DFT results

| crystal | symmetry | system | method | remark | E − E(P3m1 order, 40% unlike pairs) [meV/atom] |
|---|---|---|---|---|---|
| NbMoSi2C4 | P3m1 | P3m1 site ordering, fraction of unlike pairs = 30% | r2SCAN | - | -58.89 |
| In4NP2Sb | P3m1 | P3m1 order with 20% unlike pairs | MS-PBEl | doubtful: it includes the strain energy of another functional's geometry | -0.320 |